DFT results

1. BMo2 [P-31m], cell parameters taken from Mo2C: GAM average DOS within approximately ±0.2 eV of the Fermi level 0.539 states/eV per atom
2. GaHf2N [P6_3/mmc]: rVV10 average DOS within approximately ±0.2 eV of the Fermi level 0.296 states/eV per atom